{"formula": "potassium chromium vanadium selenide K₃Cr₂VSe₆", "sg": "C2/m", "xc": "DFT-r2SCAN", "magnetisation μ0M [T]": 0.33}